Simulation summary

When CaMg2Bi2 (space group P-3m1) is calculated with PBEsol, the mean electron effective mass is 0.05 electron masses.
When In2AlPAs2 (space group Imm2) is calculated with r2SCAN, the mean electron effective mass is 0.08 electron masses.
We ran PBEsol on Sn2S3Se (space group Ima2) (+1% biaxial strain in the (001) plane) and found that its mean electron effective mass is 0.38 electron masses.
We ran PBE on B2PbSc2Se7 (space group R32, no. 155) and found that its mean electron effective mass is 2.36 electron masses.
When cubic perovskite AlO3Y is calculated with r2SCAN, the mean electron effective mass is 0.47 electron masses.
When Cu2LiScF6 (space group Fm-3m) (at 6 GPa) is calculated with r2SCAN, the mean electron effective mass is 0.50 electron masses.
When Zn2ZrTiO6 (space group C2/m) (-2% biaxial strain in the (001) plane) is calculated with PBE, the mean electron effective mass is 1.22 electron masses.
We ran LDA on Mg8S4Se3Te (space group P3m1) (+0.75% biaxial strain in the (0001) plane) and found that its mean electron effective mass is 0.20 electron masses.
When NaLaZr2O6 (space group P4/mmm) is calculated with PBE+U (remark: doubtful), the mean electron effective mass is 0.63 electron masses.
When Cl6LiNb (space group R-3, no. 148) (-1.6% uniaxial strain along [0001]) is calculated with LDA, the mean electron effective mass is 1.36 electron masses.
When As2B5P3 (space group R3m, no. 160) is calculated with PBEsol, the mean electron effective mass is 0.30 electron masses.
When a sheet of Cu2WS4 (+2% uniaxial strain in its plane, at right angles to a shortest lattice vector) is calculated with PBEsol, the mean electron effective mass is 1.25 electron masses.
We ran r2SCAN on La4O9Y2 (space group C2/m, no. 12) (at 15 GPa) and found that its mean electron effective mass is 1.09 electron masses.
When GeSi9 (space group I-4m2) (+1.6% uniaxial strain along [100], other dimensions held) is calculated with PBE, the mean electron effective mass is 0.28 electron masses.
When FO2RbS (space group P2_1/m, no. 11) (+1% biaxial strain in the (001) plane) is calculated with PBEsol (remark: doubtful), the mean electron effective mass is 1.86 electron masses.
When Ba2O9SrTi3 (space group Cmmm, no. 65) (at 12 GPa) is calculated with PBE, the mean electron effective mass is 0.57 electron masses.